At the r²SCAN level, NiMnZr8 [C2/m] (+1.5% uniaxial strain along [010], other dimensions held) shows a ⟨d_NN⟩ of 2.771 Å, a shortest Mn–neighbor distance in the first coordination shell of 2.685 Å and a d_max from Mn to its first coordination shell of 2.856 Å.